Computed values

DFT-PBEsol gives Ca<sub>2</sub>TiO<sub>4</sub> [I4/mmm] a compression modulus of 152 GPa.
rVV10 predicts that HfMoS<sub>3</sub>Te [P3m1] has a compression modulus of 48 GPa.
DFT-HSE06 predicts that TaPt [P4/mmm] has a compression modulus of 269 GPa.
DFT-PBEsol predicts that In<sub>3</sub>GaAl<sub>2</sub>As<sub>6</sub> [P3m1] has a compression modulus of 62 GPa.
DFT-PBEsol gives LaPtTe [P-6m2] a compression modulus of 97 GPa.
DFT-PBEsol predicts that AgCu<sub>2</sub>AsS<sub>4</sub> [Pmn2<sub>1</sub>] has a compression modulus of 78 GPa.
DFT-PBEsol predicts that LiSePS [Pm] has a compression modulus of 36 GPa.
MACE-MPA-0 (machine-learned potential) predicts that TiW2Pt2Al3 [P4mm] has a compression modulus of 186 GPa.